Calculated properties

Formula & Symmetry & System & Theory & Remark & ⁶⁷Zn quadrupolar coupling constant C$_{Q}$ [MHz] & ∫(ρ↑ − ρ↓) dV over the atom's Voronoi cell [electrons] \\
\hline
InGaZnO4 & P2/m & Se on O's site, Ga and Zn ordered in rows, charge +1, spin 1/2, on the O site with 2 Ga and 2 Zn at a mean 2.03 Å, about Cs symmetry, nucleus: Zn with 4 O at 1.90 to 2.03 Å and 1 Se at 2.51 Å, 2.51 Å from the atom with the most spin & PBEsol on HSE06 geometries & this charge is never the stable one & -9.19 & 0.058 \\
wurtzite ZnO & - & Sb$_\text{Zn}$ center, charge +2, spin 1/2, about C3v symmetry, nucleus: Zn with 4 O at 1.93 to 2.11 Å, 3.31 Å from the atom with the most spin, mean of 3 alike & DD-PBE0 on HSE06 geometries & this charge is never the stable one & 26.2 & 0.003 \\